Simulation summary

crystal	space group	functional	compression modulus [GPa]
BeGa₂GeN₄	I4̄, #82	r²SCAN	202
La₄LuBiV₆O₂₄	C2, #5	r²SCAN	135
GeV₂O₄	Fd3̄m, #227	r2SCAN+U	190
Cu3W2O9	Pnma	r2SCAN+U	54
MoTc₂C₂	P6̄m2, #187	r²SCAN	360
BaCuZn₁₂	Fm3̄c, #226	r²SCAN	85
Rb₂NaBiF₆	P2₁/c, #14	r²SCAN	38
full-Heusler Fe₂TiSb	-	r²SCAN	151
NaLu₃Si₂O₉	P2₁/c, #14	r²SCAN	126
Zr2BeBN	P63/mmc	r²SCAN	213
DyCdGa	P6₃mc, #186	r²SCAN	74
ZnGa₂SnP₄	P4̄2m, #111	r²SCAN	81
CaTaNbO6	Pna21	r²SCAN	138
Ga₃Se₂S	C2/m, #12	r2SCAN+rVV10	30
Cd₃In	R3̄m, #166	r2SCAN+rVV10	54
Al₂SiSe	I4̄2d, #122	r2SCAN+rVV10	67
Sr₄BiO₇	P2₁, #4	r²SCAN	87
MnSiP₅	C2/m, #12	r²SCAN	134
ZnBe₃Se₄	P6₃mc, #186	r2SCAN+rVV10	77
osmium ditelluride	Pnma, #62	r²SCAN	121
ZnAu₂O₄	I4₁/amd, #141	r²SCAN	86
Ba₃Th₃Cu₆Sb₈	R3, #146	r2SCAN+rVV10	70
KCoO₂	P2₁/c, #14	r2SCAN+U+rVV10	43
Sc4TiO8	Amm2	LDA	157